We ran PET-OMat-S+D3(BJ) (machine-learned potential) on rhombohedral CrSiTe3 [R-3, rhombohedral] and found that its volume is 25.9 Å³ per atom.
When monoclinic Li2SnI4 [C2/m, monoclinic] is calculated with r2SCAN, the volume is 37.5 Å³ per atom.
We ran LDA on trigonal Sb3GaP4 [P3m1, trigonal] (remark: doubtful: it relaxed to a cell whose proportions differ from the given one's by over 8%) and found that its volume is 27.2 Å³ per atom.
We ran r2SCAN on MgZn4Te4S [I-4] and found that its volume is 27.4 Å³ per atom.
When trigonal InPbSb [P3m1, trigonal] is calculated with PBEsol, the volume is 29.8 Å³ per atom.
When tetragonal Ca5Bi2O2 [P4/mmm, tetragonal] is calculated with HISS+SOC, the volume is 24.0 Å³ per atom.
We ran PBEsol on orthorhombic IrAsTe [Pca21, orthorhombic] and found that its volume is 19.6 Å³ per atom.
When tetragonal HfTiN2S [I4mm, tetragonal] (-1% biaxial strain in the (001) plane) is calculated with MS0, the volume is 18.0 Å³ per atom.
When tetragonal Ga2S2Te [I41md, tetragonal] is calculated with WC, the volume is 25.4 Å³ per atom.
When monoclinic Ca3V2O8 [C2/m, monoclinic] is calculated with r2SCAN+D3(BJ)-ATM, the volume is 12.8 Å³ per atom.
When monoclinic Ca2VN3 [C2/c, monoclinic] is calculated with PET-OMat-S+D3(BJ) (machine-learned potential), the volume is 14.1 Å³ per atom.
We ran HSE06 on SrLaAg2Sn2 [P-3m1] and found that its volume is 27.9 Å³ per atom.
We ran HISS on kesterite Cu2ZnGeS4 and found that its volume is 18.7 Å³ per atom.
We ran r2SCAN+D4 on trigonal Al3PAsSb [P3m1, trigonal] and found that its volume is 23.9 Å³ per atom.
When GaPTe2 [R-3m] is calculated with r2SCAN, the volume is 24.4 Å³ per atom.
When tetragonal YScIn2N4 [P4mm, tetragonal] (-1% uniaxial strain along [001]) is calculated with PBEsol, the volume is 12.7 Å³ per atom.